Calculations on TcO2F3 (P-1) with r²SCAN+rVV10 yield a shortest Tc–O distance of 1.65 Å and a shortest Tc–F distance of 1.83 Å.

With DFT (r2SCAN), we obtain for Nb2La2N3 (C2/m) a shortest Nb–N distance of 2.10 Å and a shortest La–N distance of 2.52 Å.

Calculations on Ba2Ge3Si (Fmmm) with DFT (r2SCAN) yield a shortest Ge–Si distance of 2.42 Å and a shortest Ba–Ge distance of 3.49 Å.

With DFT (r2SCAN), we obtain for Mg4Sb2O (I4/mmm) a shortest Mg–O distance of 2.16 Å and a shortest Mg–Sb distance of 2.89 Å.

Calculations on Sn3Ag2Br8 (C2/m) with r²SCAN+rVV10 yield a shortest Ag–Br distance of 2.64 Å and a shortest Sn–Br distance of 2.92 Å.

Calculations on KAgGeF6 (P312) with DFT (r2SCAN) yield a shortest Ge–F distance of 1.81 Å, a shortest Ag–F distance of 2.44 Å and a shortest K–F distance of 2.68 Å.

With DFT (r2SCAN), we obtain for Al2Mg6Sr (P4/mmm) a distance between nearest aluminum atoms of 2.62 Å, a shortest Mg–Al distance of 2.83 Å, a distance between nearest magnesium atoms of 3.15 Å and a shortest Sr–Al distance of 3.56 Å.

Calculations on In2Ag2Te3S (C2) with r²SCAN+rVV10 yield a shortest Ag–S distance of 2.52 Å, a shortest In–S distance of 2.52 Å, a shortest Ag–Te distance of 2.77 Å and a shortest In–Te distance of 2.78 Å.

Calculations on Ti3Ge (Cmcm) with DFT (r2SCAN) yield a distance between nearest titanium atoms of 2.71 Å and a shortest Ti–Ge distance of 2.72 Å.

With r²SCAN+rVV10, we obtain for C11H13NO2 (C2) a shortest H–O distance of 0.98 Å, a shortest C–H distance of 1.08 Å, a shortest C–N distance of 1.33 Å and a distance between nearest carbon atoms of 1.34 Å.

Calculations on In4CuCa5 (P4/mmm) with DFT (r2SCAN) yield a shortest Ca–Cu distance of 3.16 Å and a shortest Ca–In distance of 3.30 Å.

Calculations on RuGaBa2O6 (Fm-3m) with DFT (r2SCAN) yield a shortest Ru–O distance of 1.98 Å, a shortest Ga–O distance of 2.02 Å and a shortest Ba–O distance of 2.82 Å.

Calculations on CoPt(NH3)4(C2O4)2·4H2O (I222) with r²SCAN+U+rVV10 yield a shortest H–O distance of 0.98 Å, a shortest N–H distance of 1.02 Å, a shortest C–O distance of 1.24 Å, a shortest Co–O distance of 2.01 Å and a shortest N–Pt distance of 2.05 Å.

Calculations on Pb3RbBr7 (C2/m) with r²SCAN+rVV10 yield a shortest Pb–Br distance of 2.98 Å and a shortest Rb–Br distance of 3.36 Å.

With DFT (r2SCAN), we obtain for AgTaWO6 (P-31c) a shortest W–O distance of 1.92 Å, a shortest Ta–O distance of 1.99 Å and a shortest Ag–O distance of 2.46 Å.

With r²SCAN+rVV10, we obtain for Ag5PSe4Br2 (Amm2) a shortest P–Se distance of 2.23 Å, a shortest Ag–Se distance of 2.59 Å and a shortest Ag–Br distance of 2.72 Å.

With r²SCAN+U, we obtain for MnAsO2 (P-1) a shortest Mn–O distance of 1.94 Å and a shortest As–O distance of 2.07 Å.

Calculations on RbC4N5 (P21/c) with DFT (r2SCAN) yield a shortest C–N distance of 1.16 Å, a distance between nearest nitrogen atoms of 1.32 Å and a shortest Rb–N distance of 2.99 Å.

With DFT (r2SCAN), we obtain for AlPdHf (Pnma) a shortest Pd–Al distance of 2.52 Å and a shortest Hf–Pd distance of 2.73 Å.

Calculations on UCs2Se2Br2 (I4/mmm) with r²SCAN+rVV10 yield a shortest U–Se distance of 2.76 Å, a shortest U–Br distance of 2.92 Å and a shortest Cs–Br distance of 3.61 Å.

With DFT (r2SCAN), we obtain for FeCo3Ga2 (P-3m1) a shortest Co–Ga distance of 2.42 Å and a shortest Fe–Co distance of 2.46 Å.

Calculations on Ga2BaTe4 (I422) with r²SCAN+rVV10 yield a shortest Ga–Te distance of 2.64 Å and a shortest Ba–Te distance of 3.58 Å.

Calculations on PdRb2F4 (P4/mmm) with DFT (r2SCAN) yield a shortest Pd–F distance of 1.97 Å and a shortest Rb–F distance of 2.90 Å.

With DFT (r2SCAN), we obtain for CuY7S5 (Cmcm) a shortest Y–S distance of 2.70 Å and a shortest Y–Cu distance of 2.89 Å.